At the HSE06 level, gold substituting for zirconium in monoclinic zirconium(IV) oxide (charge 0, spin 1/2, about C1 symmetry, nucleus: Au with 4 O at 1.94 to 2.01 Å, part of the defect, 3.03 Å from the atom with the most spin) (remark: transition-metal guests' couplings missed their lab check; this charge is never the stable one) shows an isotropic ¹⁹⁷Au hyperfine coupling a of 1.09 MHz and an axial ¹⁹⁷Au hyperfine coupling b (A∥ = a + 2b) of 0.45 MHz. At the PBEsol on HSE06 geometries level, a substitutional gold impurity complexed with vanadium at an interstitial site in diamond cubic elemental silicon (#227) (charge 0, spin 1, about C3v symmetry, nucleus: Au with 4 Si at 2.34 to 2.44 Å and 1 V at 2.58 Å, part of the defect, 2.58 Å from the atom with the most spin) (remark: transition-metal guests' couplings missed their lab check) shows an isotropic ¹⁹⁷Au hyperfine coupling a of -9.36 MHz and an axial ¹⁹⁷Au hyperfine coupling b (A∥ = a + 2b) of -0.89 MHz.